Simulation summary

compound	symmetry	experiment	theory	remark	formation energy [eV/atom]
HfSiO4	P21, No. 4	HfSiO4 (hafnon (zircon structure), I41/amd): formation enthalpy -2050.6 kJ/mol (298 K, drop solution calorimetry)	DFT-PBEsol	-	-3.01
HfZrTiSe6	P3m1	-	DFT (r2SCAN)	doubtful: it includes the strain energy of another functional's geometry	-1.44